Simulation summary

Compound  Space group  Case  Theory  Remark  Result
trigonal ordered Cd0.5Hg0.5MnTe2  P3m1, #156  with the lattice vectors of CdHgZn2Te4  r2SCAN  -  calculated band gap 0.55 eV
orthorhombic Ta2Mo3  Fmmm, #69  -  MACE-MPA-0 (machine-learned potential)  without LO-TO splitting  highest zone-center phonon frequency 237 cm⁻¹